Simulation summary

According to Boltzmann equation in the hybrid HSE06, TlPd2Se3 (space group P-3m1) (temperature: 300) has a mean lattice thermal conductivity at 300 K by the Boltzmann equation in HSE06 of 1.03 W/(m K), a lattice thermal conductivity in its worst direction at 300 K by the Boltzmann equation in HSE06 of 0.21 W/(m K), a ratio of the best direction's lattice thermal conductivity to the worst's at 300 K by the Boltzmann equation in HSE06 of 6.85, a mean width of the phonons, as a share of their frequency, at 300 K by the Boltzmann equation in HSE06 of 2.30 % and a share of the lattice thermal conductivity that is tunnelling between modes at 300 K by the Boltzmann equation in HSE06 of 10.88 %.
At the Boltzmann equation in the hybrid HSE06+D3 level, ScSbS₃ (space group No. 11) (temperature: 300) shows a mean lattice thermal conductivity at 300 K by the Boltzmann equation in HSE06 of 5.98 W/(m K), a lattice thermal conductivity in its worst direction at 300 K by the Boltzmann equation in HSE06 of 1.85 W/(m K), a ratio of the best direction's lattice thermal conductivity to the worst's at 300 K by the Boltzmann equation in HSE06 of 5.44, a mean width of the phonons, as a share of their frequency, at 300 K by the Boltzmann equation in HSE06 of 1.42 % and a share of the lattice thermal conductivity that is tunnelling between modes at 300 K by the Boltzmann equation in HSE06 of 3.31 %.